We ran r2SCAN on CrMnAlB2 in Amm2, #38 and found that its mean Bader charge on chromium atoms is 0.40 e, its mean Bader charge on manganese atoms is 0.18 e, its mean Bader charge on aluminum atoms is 1.64 e and its mean Bader charge on boron atoms is -1.11 e.

When PdCl3 in C2/c, #15 is calculated with r2SCAN, the mean Bader charge on palladium atoms is 0.91 e and the mean Bader charge on chlorine atoms is -0.30 e.

When C16H12BF4FeNO2 in P-1, #2 is calculated with r²SCAN+rVV10, the mean Bader charge on fluorine atoms is -0.87 e.

When La2Pt4GeP3 in P-4m2 is calculated with r2SCAN, the mean Bader charge on lanthanum atoms is 1.66 e, the mean Bader charge on platinum atoms is -0.74 e, the mean Bader charge on germanium atoms is 0.35 e and the mean Bader charge on phosphorus atoms is -0.24 e.

When C12H13ClO in Cc, #9 is calculated with r²SCAN+rVV10, the mean Bader charge on carbon atoms is 0.08 e, the mean Bader charge on hydrogen atoms is 0.04 e, the mean Bader charge on oxygen atoms is -1.16 e and the mean Bader charge on chlorine atoms is -0.26 e.

When La3Pt4Ge4 in Immm, #71 is calculated with r2SCAN, the mean Bader charge on lanthanum atoms is 1.65 e, the mean Bader charge on platinum atoms is -1.12 e and the mean Bader charge on germanium atoms is -0.12 e.

We ran r2SCAN on Ba2PdIn4Ga3 in P-4m2, #115 and found that its mean Bader charge on barium atoms is 1.25 e, its mean Bader charge on palladium atoms is -0.80 e, its mean Bader charge on indium atoms is -0.09 e and its mean Bader charge on gallium atoms is -0.45 e.

We ran r2SCAN on CaYMg6 in Amm2, #38 and found that its mean Bader charge on calcium atoms is 1.22 e, its mean Bader charge on yttrium atoms is 1.03 e and its mean Bader charge on magnesium atoms is -0.37 e.